Calculated properties

SrRuGe3(100) in #107 (6.6 Å film) was studied in GGA-PBEsol, where its density of states within about 0.2 eV of the Fermi level equals 0.626 states/eV per atom.
CaPtPdGa2 in #129 was studied in v2-sregTM, where its density of states within about 0.2 eV of the Fermi level equals 0.466 states/eV per atom.
CoCu4Al5(100) in #12 (5.0 Å film) was studied in GGA-PBEsol, where its density of states within about 0.2 eV of the Fermi level equals 0.524 states/eV per atom.
Within GGA-PBEsol, Ti2AgAl3 in #65 is found to have a density of states within about 0.2 eV of the Fermi level of 0.488 states/eV per atom, a shear modulus (Hill average) of 68.21 GPa, a Young's modulus (Hill average) of 171.9 GPa, a Poisson's ratio (Hill average) of 0.260, a longitudinal speed of sound in a polycrystal of 6.495 km/s and a transverse speed of sound in a polycrystal of 3.698 km/s.